DFT (r2SCAN) predicts that Ga3VO7 [R3m] (+2% biaxial strain in the (11-20) plane, other dimensions held) has a static relative permittivity of 10.2. optB86b-vdW gives Sr2InO3F [P4/nmm] a hole eff. mass (directional harmonic avg.) of 0.850 m₀.